Simulation summary

V6Rh7Bi7 in No. 1 was studied in r2SCAN+rVV10, where its D_calc equals 10.22 g/cm3, its E_compound − E_competing phases equals 195 meV/atom and its cohesion energy equals 4.53 eV atom⁻¹.

CoAlB in Amm2 was studied in DFT (r2SCAN), where its D_calc equals 5.57 g/cm3, its E_compound − E_competing phases equals 100 meV/atom, its cohesion energy equals 5.09 eV atom⁻¹ and its density of states at the Fermi energy equals 0.31 per eV per atom.

Zr3O7 in No. 2 was studied in r2SCAN+rVV10, where its D_calc equals 5.31 g/cm3, its E_compound − E_competing phases equals 45 meV/atom and its cohesion energy equals 7.17 eV atom⁻¹.

Within DFT (r2SCAN), Mn2FeCo in No. 123 is found to have a D_calc of 7.69 g/cm3, an E_compound − E_competing phases of 166 meV/atom, a cohesion energy of 3.97 eV atom⁻¹ and a density of states at the Fermi energy of 0.51 per eV per atom.

Within r2SCAN+rVV10, YBi2SbTe6 in No. 11 is found to have a D_calc of 6.67 g/cm3, an E_compound − E_competing phases of 14 meV/atom and a cohesion energy of 3.30 eV atom⁻¹.

Cu5Co13O24 in No. 5 was studied in r2SCAN+U, where its D_calc equals 6.26 g/cm3 and its E_compound − E_competing phases equals 4 meV/atom.

CsK2P in No. 225 was studied in LAK, where its D_calc equals 3.04 g/cm3 and its E_compound − E_competing phases equals 19 meV/atom.

Within DFT (r2SCAN), CrNi2Ir in No. 131 is found to have a D_calc of 12.52 g/cm3, an E_compound − E_competing phases of 41 meV/atom and a density of states at the Fermi energy of 0.85 per eV per atom.

NiPd11Tl4H3 in No. 119 (spin-unpolarized) was studied in DFT (r2SCAN), where its D_calc equals 12.75 g/cm3, its cohesion energy equals 3.65 eV atom⁻¹ and its density of states at the Fermi energy equals 0.214 per eV per atom.

CaMg5Bi3 in No. 164 was studied in DFT (r2SCAN), where its D_calc equals 5.11 g/cm3, its E_compound − E_competing phases equals 29 meV/atom, its cohesion energy equals 2.40 eV atom⁻¹ and its density of states at the Fermi energy equals 0.10 per eV per atom.

Lu2Ta5V3Fe20 in No. 119 was studied in DFT (r2SCAN), where its D_calc equals 10.26 g/cm3, its cohesion energy equals 5.23 eV atom⁻¹ and its density of states at the Fermi energy equals 0.729 per eV per atom.

Within DFT (r2SCAN), TiCrB4 in P6/mmm is found to have a D_calc of 4.85 g/cm3, an E_compound − E_competing phases of 14 meV/atom, a cohesion energy of 6.19 eV atom⁻¹ and a density of states at the Fermi energy of 0.28 per eV per atom.

Within r2SCAN+rVV10, beta-V2O5 in P21/m is found to have a D_calc of 3.87 g/cm3 and a cohesion energy of 5.94 eV atom⁻¹. When V2O5 (Pmmn) is measured, the density is 3.357 g/cm³. When V2O5 (orthorhombic, Pmmn) is measured, the cohesive energy is 3802 kJ/mol (atomization energy at 0 K).

Within DFT (r2SCAN), LaGaTcO5 in No. 55 is found to have a D_calc of 6.43 g/cm3, an E_compound − E_competing phases of -42 meV/atom and a cohesion energy of 5.94 eV atom⁻¹.

Within DFT (r2SCAN), LiReO4 in No. 20 is found to have a D_calc of 2.86 g/cm3 and a cohesion energy of 5.39 eV atom⁻¹. In experiments on LiReO4 (phase not stated), the density is 4.61 g/cm³.

Within DFT (r2SCAN), BaPt5In2 in No. 38 is found to have a D_calc of 13.71 g/cm3, an E_compound − E_competing phases of 53 meV/atom, a cohesion energy of 5.04 eV atom⁻¹ and a density of states at the Fermi energy of 0.39 per eV per atom.